Computed values

HSE06 + transition-state theory with a kT/h prefactor predicts that O vacancy in the vicinity of the a-InGaZn4O7/a-HfO2 interface (6.7 Å into the amorphous InGaZn4O7 from interface 1, total charge 0, reaction: the O vacancy + H2 → 2 H on its cations) (remark: one path at one site in one model; not checked against measurements) has a log₁₀ of the forward reaction rate (s⁻¹) including zero-point energy at 125 °C of -4.6, a log₁₀ of the forward reaction rate (s⁻¹) including zero-point energy at 400 °C of 2.8, a log10(k_rev/s⁻¹) with zero-point energy correction at 125 °C of 4.9 and a log10(k_rev/s⁻¹) with zero-point energy correction at 400 °C of 8.4.

HISS + transition-state theory with a kT/h prefactor gives a near-interface Si dangling bond with two O and one Si back-bonds at SiO2 on Si(001) (model 2) (0.9 Å into the amorphous SiO2 from interface 1, total charge 0, reaction: Si-H + HF → Si-F + H2) (remark: one path at one site in one model; the reactants have a lower arrangement; not checked against measurements) a log₁₀ of the forward reaction rate (s⁻¹) including zero-point energy at 125 °C of -3.3 and a log₁₀ of the forward reaction rate (s⁻¹) including zero-point energy at 400 °C of 3.5.

r2SCAN + transition-state theory with a kT/h prefactor predicts that oxygen vacancy near the a-SiO2/a-InGaZnO4 interface (model 2) (6.6 Å into the amorphous InGaZnO4 from interface 1, total charge 0, reaction: the O vacancy + H2 → 2 H on its cations) (remark: one path at one site in one model; not checked against measurements) has a log₁₀ of the forward reaction rate (s⁻¹) including zero-point energy at 125 °C of -0.5, a log₁₀ of the forward reaction rate (s⁻¹) including zero-point energy at 400 °C of 5.2, a log10(k_rev/s⁻¹) with zero-point energy correction at 125 °C of -9.7 and a log10(k_rev/s⁻¹) with zero-point energy correction at 400 °C of -0.3.

HSE06 + transition-state theory with a kT/h prefactor predicts that a near-interface N dangling bond back-bonded to two Si and one Ga for Si3N4 on polar GaN faces (1.1 Å into the amorphous Si3N4 from interface 1, the Ga face, (0001), of GaN against Si3N4, total charge 0, reaction: N-H → bare N + H on a nearby anion) (remark: one path at one site in one model; not checked against measurements) has a log₁₀ of the forward reaction rate (s⁻¹) including zero-point energy at 125 °C of -14.9, a log₁₀ of the forward reaction rate (s⁻¹) including zero-point energy at 400 °C of -3.3, a log10(k_rev/s⁻¹) with zero-point energy correction at 125 °C of -12.3 and a log10(k_rev/s⁻¹) with zero-point energy correction at 400 °C of -1.8.

HISS + transition-state theory with a kT/h prefactor gives O vacancy in the vicinity of the a-InGa3Zn2O8/a-HfO2 interface (5.5 Å into the amorphous HfO2 from interface 2, total charge +2, reaction: H in the O vacancy + H on a nearby anion → the vacancy + H2) (remark: one path at one site in one model; not checked against measurements) a log₁₀ of the forward reaction rate (s⁻¹) including zero-point energy at 125 °C of -10.2 and a log₁₀ of the forward reaction rate (s⁻¹) including zero-point energy at 400 °C of -0.6.

RPBE + transition-state theory with a kT/h prefactor predicts that a Ga dangling bond back-bonded to three N atoms near the interface of SiO2 on the polar faces of GaN (0.7 Å into the GaN from interface 1, the Ga face, (0001), of GaN against SiO2, total charge 0, reaction: Ga• + H2 → Ga-H + H) (remark: one path at one site in one model; the released atom ends up bonded, not free; the reactants have a lower arrangement; not checked against measurements) has a log₁₀ of the forward reaction rate (s⁻¹) including zero-point energy at 125 °C of 4.5 and a log₁₀ of the forward reaction rate (s⁻¹) including zero-point energy at 400 °C of 8.2.

RPBE + transition-state theory with a kT/h prefactor predicts that a Ga dangling bond (backed by two As and one O) near the interface of Al2O3 on cation-terminated In0.5Ga0.5As(001) (0.5 Å into the In0.5Ga0.5As from interface 1, the upper cation-terminated (001) face of In0.5Ga0.5As against Al2O3, total charge 0, reaction: Ga-H → bare Ga + H in a nearby bond) (remark: one path at one site in one model; the bonds that change differ from those named; not checked against measurements) has a log₁₀ of the forward reaction rate (s⁻¹) including zero-point energy at 125 °C of -5.7 and a log₁₀ of the forward reaction rate (s⁻¹) including zero-point energy at 400 °C of 2.1.

r2SCAN + transition-state theory with a kT/h prefactor predicts that the dangling bond of a carbon antisite (top-layer silicon site, bonded to three carbon atoms) near the polar-face 4H-SiC–SiO2 interface of model 4 (0.9 Å into the 4H-SiC from interface 1, the Si face, (0001), of 4H-SiC against SiO2, total charge 0, reaction: C• + H2 → C-H + H) (remark: one path at one site in one model; the same calculation in HSE06 missed its lab check) has a log₁₀ of the forward reaction rate (s⁻¹) including zero-point energy at 125 °C of 7.1 and a log₁₀ of the forward reaction rate (s⁻¹) including zero-point energy at 400 °C of 9.7.

HISS + transition-state theory with a kT/h prefactor predicts that non-defect Ga-O bond near the interface of a-InGa3Zn2O8 covered by a-Al2O3 (0.9 Å into the amorphous InGa3Zn2O8 from interface 2, total charge 0, reaction: Ga-O + H2O → Ga-OH + H-O) (remark: one path at one site in one model; the reactants have a lower arrangement; not checked against measurements) has a log₁₀ of the forward reaction rate (s⁻¹) including zero-point energy at 125 °C of 10.9 and a log₁₀ of the forward reaction rate (s⁻¹) including zero-point energy at 400 °C of 12.0.

HSE06 + transition-state theory with a kT/h prefactor predicts that an O vacancy near the interface of orthorhombic HfO2(100) on amorphous SiO2 (0.3 Å into the orthorhombic HfO2 from interface 1, total charge +1, reaction: H in the O vacancy → the vacancy + H on a nearby anion) (remark: one path at one site in one model; not checked against measurements) has a log₁₀ of the forward reaction rate (s⁻¹) including zero-point energy at 125 °C of -1.5, a log₁₀ of the forward reaction rate (s⁻¹) including zero-point energy at 400 °C of 4.6, a log10(k_rev/s⁻¹) with zero-point energy correction at 125 °C of 5.2 and a log10(k_rev/s⁻¹) with zero-point energy correction at 400 °C of 8.6.

HISS + transition-state theory with a kT/h prefactor gives a silicon dangling bond back-bonded to three silicon atoms near the interface of Al2O3 with Si(001) (0.5 Å into the Si from interface 2, the lower (001) face of Si against Al2O3, total charge 0, reaction: Si• + H2 → Si-H + H) (remark: one path at one site in one model; the released atom ends up bonded, not free; the same calculation in HSE06 missed its lab check) a log₁₀ of the forward reaction rate (s⁻¹) including zero-point energy at 125 °C of 2.0, a log₁₀ of the forward reaction rate (s⁻¹) including zero-point energy at 400 °C of 6.7, a log10(k_rev/s⁻¹) with zero-point energy correction at 125 °C of 2.0 and a log10(k_rev/s⁻¹) with zero-point energy correction at 400 °C of 6.7.

RPBE + transition-state theory with a kT/h prefactor gives a Ge dangling bond (backed by three Ge) near the interface of GeO2 on Ge(001) (1.5 Å into the Ge from interface 2, total charge 0, reaction: Ge• + H2 → Ge-H + H) (remark: one path at one site in one model; the released atom ends up bonded, not free; the reactants have a lower arrangement; not checked against measurements) a log₁₀ of the forward reaction rate (s⁻¹) including zero-point energy at 125 °C of 5.4 and a log₁₀ of the forward reaction rate (s⁻¹) including zero-point energy at 400 °C of 8.7.

r2SCAN + transition-state theory with a kT/h prefactor predicts that a Si₂Ge-back-bonded Ge dangling bond near the interface of SiO2 with strain-free Si0.75Ge0.25(001) (1.4 Å into the Si0.75Ge0.25 from interface 1, total charge 0, reaction: Ge• + H2 → Ge-H + H) (remark: one path at one site in one model; the released atom ends up bonded, not free; the reactants have a lower arrangement; the same calculation in HSE06 missed its lab check) has a log₁₀ of the forward reaction rate (s⁻¹) including zero-point energy at 125 °C of -1.2 and a log₁₀ of the forward reaction rate (s⁻¹) including zero-point energy at 400 °C of 4.8.

r2SCAN + transition-state theory with a kT/h prefactor gives an unsaturated Si bond (backing atoms Ge, Ge, O) in the vicinity of the boundary between HfO2/SiO2 and Si0.75Ge0.25(001) constrained to the Si in-plane lattice parameter (0.4 Å into the Si0.75Ge0.25 from interface 4, the lower (001) face of Si0.75Ge0.25 against SiO2, total charge 0, reaction: Si-H + NH3 → Si-NH2 + H2) (remark: one path at one site in one model; not checked against measurements) a log₁₀ of the forward reaction rate (s⁻¹) including zero-point energy at 125 °C of -19.5 and a log₁₀ of the forward reaction rate (s⁻¹) including zero-point energy at 400 °C of -6.0.

r2SCAN + transition-state theory with a kT/h prefactor gives a Si dangling bond (backed by two Si and one O) near the interface of HfO2/SiO2 on Si(001) (0.5 Å into the Si from interface 4, the lower (001) face of Si against SiO2, total charge +1, reaction: Si-H + H in a bond of the channel → bare Si + H2) (remark: one path at one site in one model; the same calculation in HSE06 missed its lab check) a log₁₀ of the forward reaction rate (s⁻¹) including zero-point energy at 125 °C of -1.1, a log₁₀ of the forward reaction rate (s⁻¹) including zero-point energy at 400 °C of 4.8, a log10(k_rev/s⁻¹) with zero-point energy correction at 125 °C of 2.4 and a log10(k_rev/s⁻¹) with zero-point energy correction at 400 °C of 6.9.

HSE06 + transition-state theory with a kT/h prefactor predicts that an O vacancy near the interface of amorphous HfO2 on amorphous In3GaZn2O8 (6.3 Å into the amorphous In3GaZn2O8 from interface 2, total charge +2, reaction: H in the O vacancy + H on a nearby anion → the vacancy + H2) (remark: one path at one site in one model; an end point may not be fully relaxed; not checked against measurements) has a log₁₀ of the forward reaction rate (s⁻¹) including zero-point energy at 125 °C of -4.6 and a log₁₀ of the forward reaction rate (s⁻¹) including zero-point energy at 400 °C of 2.8.

RPBE + transition-state theory with a kT/h prefactor gives a regular Hf-O bond near the interface of amorphous HfO2 on monolayer MoS2 (2.1 Å into the amorphous HfO2 from interface 1, total charge 0, reaction: Hf-O + H2 → Hf-H + H-O) (remark: one path at one site in one model; not checked against measurements) a log₁₀ of the forward reaction rate (s⁻¹) including zero-point energy at 125 °C of 7.1 and a log₁₀ of the forward reaction rate (s⁻¹) including zero-point energy at 400 °C of 9.7.

r2SCAN+rVV10 + transition-state theory with a kT/h prefactor predicts that an N dangling bond (backed by two Si) near the interface of Si3N4 on the polar faces of Al0.25Ga0.75N (3.3 Å into the amorphous Si3N4 from interface 2, the N face, (000-1), of Al0.25Ga0.75N against Si3N4, total charge 0, reaction: N• + H2 → N-H + H) (remark: one path at one site in one model; the released atom ends up bonded, not free; more than one step, with one saddle converged; the reactants have a lower arrangement; not checked against measurements) has a log₁₀ of the forward reaction rate (s⁻¹) including zero-point energy at 125 °C of 9.5 and a log₁₀ of the forward reaction rate (s⁻¹) including zero-point energy at 400 °C of 11.1.

HISS + transition-state theory with a kT/h prefactor gives an O vacancy near the interface of orthorhombic Hf0.5Zr0.5O2(100) on amorphous SiO2 (3.0 Å into the orthorhombic Hf0.5Zr0.5O2 from interface 1, total charge +1, reaction: H in the O vacancy → the vacancy + H on a nearby anion) (remark: one path at one site in one model; not checked against measurements) a log₁₀ of the forward reaction rate (s⁻¹) including zero-point energy at 125 °C of -27.2, a log₁₀ of the forward reaction rate (s⁻¹) including zero-point energy at 400 °C of -10.6, a log10(k_rev/s⁻¹) with zero-point energy correction at 125 °C of -2.1 and a log10(k_rev/s⁻¹) with zero-point energy correction at 400 °C of 4.3.

HISS + transition-state theory with a kT/h prefactor gives a regular Al-Sn bond near the interface of amorphous Al2O3 on SnO(001) (0.7 Å into the SnO from interface 1, total charge 0, reaction: Al-Sn + H2 → Al-H + H-Sn) (remark: one path at one site in one model; the reactants have a lower arrangement; not checked against measurements) a log₁₀ of the forward reaction rate (s⁻¹) including zero-point energy at 125 °C of -20.4 and a log₁₀ of the forward reaction rate (s⁻¹) including zero-point energy at 400 °C of -6.5.

HISS + transition-state theory with a kT/h prefactor gives V_O near the a-Al2O3/β-Ga2O3(-201) interface (3.3 Å into the β-Ga2O3 from interface 1, total charge +1, reaction: H in the O vacancy → the vacancy + H on a nearby anion) (remark: one path at one site in one model; not checked against measurements) a log₁₀ of the forward reaction rate (s⁻¹) including zero-point energy at 125 °C of -20.7 and a log₁₀ of the forward reaction rate (s⁻¹) including zero-point energy at 400 °C of -6.7.

HISS + transition-state theory with a kT/h prefactor gives a Si dangling bond (backed by two N and one O) near the interface of Si2N2O on Si(001) (3.4 Å into the amorphous Si2N2O from interface 2, total charge 0, reaction: Si-F + H2O → Si-OH + HF) (remark: one path at one site in one model; not checked against measurements) a log₁₀ of the forward reaction rate (s⁻¹) including zero-point energy at 125 °C of -6.5 and a log₁₀ of the forward reaction rate (s⁻¹) including zero-point energy at 400 °C of 1.7.

HISS + transition-state theory with a kT/h prefactor gives a regular Si-Si bond near the interface of Si4O5N2 on Si(001) (1.0 Å into the Si from interface 1, total charge 0, reaction: Si-Si + HF → Si-F + H-Si) (remark: one path at one site in one model; not checked against measurements) a log₁₀ of the forward reaction rate (s⁻¹) including zero-point energy at 125 °C of -5.1, a log₁₀ of the forward reaction rate (s⁻¹) including zero-point energy at 400 °C of 2.5, a log10(k_rev/s⁻¹) with zero-point energy correction at 125 °C of -13.0 and a log10(k_rev/s⁻¹) with zero-point energy correction at 400 °C of -2.2.

HSE06 + transition-state theory with a kT/h prefactor gives a silicon dangling bond back-bonded to three silicon atoms near the interface of HfO2 with Si(001) (0.6 Å into the Si from interface 1, the upper (001) face of Si against HfO2, total charge +1, reaction: among the atoms of Si-H + H on an anion, a step that breaks Si-H and O-H and forms Si-H and O-H) (remark: one path at one site in one model; a more direct path may be much lower; the reactants have a lower arrangement; this method missed its lab check) a log₁₀ of the forward reaction rate (s⁻¹) including zero-point energy at 125 °C of -3.5 and a log₁₀ of the forward reaction rate (s⁻¹) including zero-point energy at 400 °C of 3.4.